When the (100) surface of Au6AgIn2 [P42/mnm] (4.4 Å film) is calculated with vdW-DF-cx (remark: doubtful: it includes the strain energy of another functional's geometry), the surface energy σ is 1.38 J/m².
We ran DFT (r2SCAN) on a neutral Ag monovacancy in AuAgIn intermetallic [#107] (relative to the pure elements, supercell of 27 atoms) and found that its formation enthalpy is 0.10 eV.
We ran DFT-PBEsol on RuNi2Cu intermetallic [#160] and found that its longitudinal wave speed c_L in a polycrystal is 5.986 km s⁻¹, its shear sound speed (polycrystalline) is 3.101 km s⁻¹ and its Θ_D (elastic) is 457.4 K.
When a (101) slab of SrCa3Zn2 intermetallic [#123] (14.3-Å-thick slab) is calculated with hybrid DFT (HSE06) (remark: doubtful: it includes the strain energy of another functional's geometry), the surface energy σ is 0.66 J/m².